Calculated properties

* Pd2AuAl intermetallic in P4/mmm, no. 123: RPA@r2SCAN heat of formation -0.65 eV/atom
* BaBi2Se6 (barium bismuth selenide) in P-31m, no. 162: GGA-PBEsol heat of formation -0.45 eV/atom